* RhCuAl₂ [Fm3̄m], under +3.38% shear between [001] and [110]: DFT-PBE average nearest-neighbor distance ⟨dNN⟩ 2.554 Å, distance from aluminum to the closest atom in its first coordination shell 2.552 Å, distance from Al to its farthest first-shell neighbor 2.646 Å
* Y₂CoZn₄Pb₄ [Pmm2], +2% (010) biaxial strain, out-of-plane dimension fixed: DFT-PBE average nearest-neighbor distance ⟨dNN⟩ 2.926 Å, distance from lead to the closest atom in its first coordination shell 2.737 Å, distance from Pb to its farthest first-shell neighbor 3.606 Å
* germanium(IV) nitride [I4̄3d], -2.25% (110) biaxial strain, out-of-plane dimension fixed: DFT-PBE average nearest-neighbor distance ⟨dNN⟩ 1.838 Å, distance from germanium to the closest atom in its first coordination shell 1.837 Å, distance from Ge to its farthest first-shell neighbor 1.849 Å
* HfTaSe4 [P-3m1], +3.6% shear strain between [11-20] and [0001]: rev-vdW-DF2 average nearest-neighbor distance ⟨dNN⟩ 2.635 Å, distance from tantalum to the closest atom in its first coordination shell 2.624 Å, distance from Ta to its farthest first-shell neighbor 2.630 Å
* GaAl₃Sb₂As₂ [Pm], +2% axial strain along [010] at fixed cross-section: DFT-r2SCAN average nearest-neighbor distance ⟨dNN⟩ 2.534 Å, distance from arsenic to the closest atom in its first coordination shell 2.473 Å, distance from As to its farthest first-shell neighbor 2.535 Å
* NaPt₃Al [P6/mmm], +2% axial strain along [0001] at fixed cross-section: DFT-PBE average nearest-neighbor distance ⟨dNN⟩ 2.642 Å, distance from platinum to the closest atom in its first coordination shell 2.516 Å, distance from Pt to its farthest first-shell neighbor 2.516 Å
* copper iron tin sulfide [Fmm2], under +3.38% shear between [010] and [100]: DFT-PBEsol average nearest-neighbor distance ⟨dNN⟩ 2.276 Å, distance from tin to the closest atom in its first coordination shell 2.486 Å, distance from Sn to its farthest first-shell neighbor 2.487 Å
* YSc₂In₂N₅ [Imm2], +1.6% (001) biaxial strain, out-of-plane dimension fixed: DFT-PBEsol average nearest-neighbor distance ⟨dNN⟩ 2.289 Å, distance from indium to the closest atom in its first coordination shell 2.312 Å, distance from In to its farthest first-shell neighbor 2.407 Å
* NbWS₂Se₂, ultrathin sheet, in-plane εxx = εyy = +0.8%: DFT-PBE average nearest-neighbor distance ⟨dNN⟩ 2.479 Å, distance between the outermost atomic planes 3.233 Å, distance from selenium to the closest atom in its first coordination shell 2.561 Å, distance from Se to its farthest first-shell neighbor 2.622 Å
* HfSnSe₂Te₂, ultrathin sheet, uniaxial strain of +4% in the sheet plane, transverse to the shortest primitive vector, no Poisson relaxation: DFT-PBE average nearest-neighbor distance ⟨dNN⟩ 2.737 Å, distance between the outermost atomic planes 3.491 Å, distance from selenium to the closest atom in its first coordination shell 2.579 Å, distance from Se to its farthest first-shell neighbor 3.528 Å
* Ti [P6/mmm], +1% uniaxial strain along [11-20], other dimensions held: DFT-PBE average nearest-neighbor distance ⟨dNN⟩ 2.706 Å, distance from titanium to the closest atom in its first coordination shell 2.643 Å, distance from Ti to its farthest first-shell neighbor 3.017 Å
* Y₃GaP₄ [Pm3̄m], lattice fixed to that of Y₃InP₄: DFT-r2SCAN average nearest-neighbor distance ⟨dNN⟩ 2.833 Å, average of the 6 shortest interatomic distances from the Ga site 2.833 Å
* Re₂S₃Se [R3m], lattice fixed to that of W₂S₃Se: PBE+D3(BJ) average nearest-neighbor distance ⟨dNN⟩ 2.416 Å, average of the 6 shortest interatomic distances from the Re site 2.437 Å
* RuCoNiSi₆ [P3m1], under +3.6% shear between [11̄00] and [112̄0]: DFT-PBE average nearest-neighbor distance ⟨dNN⟩ 2.329 Å, distance from ruthenium to the closest atom in its first coordination shell 2.395 Å, distance from Ru to its farthest first-shell neighbor 2.512 Å
* IF3 [Cmc21], +4.5% shear strain between [001] and [010]: rev-vdW-DF2 average nearest-neighbor distance ⟨dNN⟩ 2.019 Å, distance from fluorine to the closest atom in its first coordination shell 1.941 Å, distance from F to its farthest first-shell neighbor 2.260 Å
* TlInN2 [P3m1], +2% biaxial strain in the (10-10) plane, other dimensions held: DFT-PBEsol average nearest-neighbor distance ⟨dNN⟩ 2.211 Å, distance from nitrogen to the closest atom in its first coordination shell 2.186 Å, distance from N to its farthest first-shell neighbor 2.292 Å
* ScTeCl, ultrathin sheet, in-plane εxx = εyy = +3%: DFT-PBEsol average nearest-neighbor distance ⟨dNN⟩ 2.737 Å, distance between the outermost atomic planes 3.046 Å, distance from tellurium to the closest atom in its first coordination shell 2.815 Å, distance from Te to its farthest first-shell neighbor 2.815 Å
* beta-B₂HfO₅, under +4.5% shear between [001] and [010]: DFT-PBE average nearest-neighbor distance ⟨dNN⟩ 1.538 Å, distance from oxygen to the closest atom in its first coordination shell 1.428 Å, distance from O to its farthest first-shell neighbor 1.553 Å
* Ca₃Ga₈ [Immm], +2% (001) biaxial strain, out-of-plane dimension fixed: DFT-r2SCAN average nearest-neighbor distance ⟨dNN⟩ 2.723 Å, distance from calcium to the closest atom in its first coordination shell 3.259 Å, distance from Ca to its farthest first-shell neighbor 3.428 Å
* CaCd₂ZnO₄ [Pm], under +1.2% shear between [010] and [001]: DFT-PBE average nearest-neighbor distance ⟨dNN⟩ 2.114 Å, distance from oxygen to the closest atom in its first coordination shell 1.978 Å, distance from O to its farthest first-shell neighbor 2.307 Å
* Rb4TiSe4 [P-43m], on the lattice of Cs4TiSe4: DFT-PBEsol average nearest-neighbor distance ⟨dNN⟩ 2.872 Å, average of the 10 shortest interatomic distances from the Rb site 3.844 Å
* La₂AgCuSi₂ [P6̄m2], +1.6% axial strain along [0001] at fixed cross-section: DFT-PBEsol average nearest-neighbor distance ⟨dNN⟩ 2.699 Å, distance from silicon to the closest atom in its first coordination shell 2.450 Å, distance from Si to its farthest first-shell neighbor 2.450 Å
* InGa₂AlSb₄ [R3m], -3% axial strain along [112̄0] at fixed cross-section: DFT-PBEsol average nearest-neighbor distance ⟨dNN⟩ 2.651 Å, distance from gallium to the closest atom in its first coordination shell 2.633 Å, distance from Ga to its farthest first-shell neighbor 2.664 Å
* CdInGaO4 [Imma], -2.25% biaxial strain in the (100) plane, other dimensions held: DFT-PBE average nearest-neighbor distance ⟨dNN⟩ 2.057 Å, distance from cadmium to the closest atom in its first coordination shell 2.161 Å, distance from Cd to its farthest first-shell neighbor 2.174 Å
* Tl3PBr6 [Fm-3m], on the lattice of Cs3PBr6: DFT-PBE average nearest-neighbor distance ⟨dNN⟩ 3.033 Å, average first-shell bond length around the Tl site 4.075 Å
* BiSb₃S₂Te₄ [Cm], +1.6% axial strain along [100] at fixed cross-section: PBE+D3(BJ) average nearest-neighbor distance ⟨dNN⟩ 2.892 Å, distance from bismuth to the closest atom in its first coordination shell 3.024 Å, distance from Bi to its farthest first-shell neighbor 3.221 Å
* Sn₃SSe₅ [P3m1], +2% (0001) biaxial strain, out-of-plane dimension fixed: PBE+D3(BJ) average nearest-neighbor distance ⟨dNN⟩ 2.725 Å, distance from selenium to the closest atom in its first coordination shell 2.741 Å, distance from Se to its farthest first-shell neighbor 2.748 Å
* tungsten telluride, ultrathin sheet, in-plane εxx = εyy = +1.6%: DFT-PBEsol average nearest-neighbor distance ⟨dNN⟩ 2.722 Å, distance between the outermost atomic planes 3.582 Å, distance from tellurium to the closest atom in its first coordination shell 2.722 Å, distance from Te to its farthest first-shell neighbor 2.722 Å
* molybdenum sulfoselenide [C2/m], +2% (100) biaxial strain, out-of-plane dimension fixed: r2SCAN+D3(BJ) average nearest-neighbor distance ⟨dNN⟩ 2.455 Å, distance from molybdenum to the closest atom in its first coordination shell 2.411 Å, distance from Mo to its farthest first-shell neighbor 2.545 Å
* SnSi3O8 [C2], on the lattice of GeSi3O8: DFT-PBE average nearest-neighbor distance ⟨dNN⟩ 1.666 Å, average of the 4 shortest interatomic distances from the Sn site 1.952 Å
* InGaPAs [P3m1], under +5.4% shear between [11̄00] and [112̄0]: DFT-PBE average nearest-neighbor distance ⟨dNN⟩ 2.494 Å, distance from phosphorus to the closest atom in its first coordination shell 2.452 Å, distance from P to its farthest first-shell neighbor 2.583 Å
* AgYO2 [P63/mmc], -1.5% biaxial strain in the (11-20) plane, other dimensions held: DFT-PBEsol average nearest-neighbor distance ⟨dNN⟩ 2.062 Å, distance from yttrium to the closest atom in its first coordination shell 2.234 Å, distance from Y to its farthest first-shell neighbor 2.243 Å